We ran PBEsol on FeCoGa2 (P21) and found that its average Ga-site bond length (13 nearest neighbors) is 2.650 Å.